Calculated properties

HISS run on wurtzite GaN in P63mc, Fe on Ga's site next to interstitial H, net spin 5 μB at charge +1 and 4 μB at charge 0, in a metastable form at charge 0 (remark: a lower electronic state was found; from an extrapolated curve; such barriers missed their lab check, and real ones can be far lower) finished: classical barrier to electron trapping by the defect in charge state +1, from configuration-coordinate curves = 0.61 eV
r2SCAN meta-GGA run on Si, pair made of a substitutional gold dopant and a substitutional tin dopant, net spin moment: 1 μB for charge 0, 0 μB for charge -1 (remark: the carrier changes its orbital on the way; from an extrapolated curve; such barriers missed their lab check, and real ones can be far lower) finished: classical hole capture barrier at charge -1 from the configuration coordinate diagram = 0.53 eV
DD-r2SCAN run on monoclinic Ga2O3, sodium atom occupying a gallium lattice site, on Ga bonded to 6 O at 2.00 Å on average, magnetization 1 μB per cell at charge +1 and 0 μB per cell at charge 0 (remark: the host also self-traps holes; from an extrapolated curve; such barriers missed their lab check, and real ones can be far lower) finished: classical hole capture barrier at charge 0 from the configuration coordinate diagram = 0.05 eV
HISS run on beta-Si3N4 in P63/m, pair made of a hafnium atom occupying a silicon lattice site and a nitrogen-site vacancy, on N bonded to 3 Si at 1.73 Å on average, magnetization 0 μB per cell at charge +1 and 1 μB per cell at charge 0 (remark: such barriers missed their lab check, and real ones can be far lower) finished: classical hole capture barrier at charge 0 from the configuration coordinate diagram = 0.93 eV, hole capture barrier from Marcus theory (initial charge state 0) = 0.72 eV
HSE06 hybrid DFT run on monoclinic HfO2, pair made of a niobium atom occupying a hafnium lattice site and hydrogen at an interstitial site, total magnetic moment 0 μB for q = +2 and 1 μB for q = +1, metastable configuration at q = +1 (remark: the pair isn't bound at some charges; from an extrapolated curve; such barriers missed their lab check, and real ones can be far lower) finished: classical barrier to electron trapping by the defect in charge state +2, from configuration-coordinate curves = 0.42 eV
r2SCAN meta-GGA run on 4H-SiC in P63mc, pair made of a magnesium atom occupying a silicon lattice site and fluorine at an interstitial site, at the h site of Si, total magnetic moment 1 μ_B for q = -2 and 0 μ_B for q = -3 (remark: one charge is never the lowest (negative U); the pair isn't bound at some charges; the carrier changes its orbital on the way; such barriers missed their lab check, and real ones can be far lower) finished: classical barrier to electron trapping by the defect in charge state -2, from configuration-coordinate curves = 0.01 eV, Marcus barrier for electron capture in charge state -2 = 0.04 eV, hole capture barrier from Marcus theory (initial charge state -3) = 0.69 eV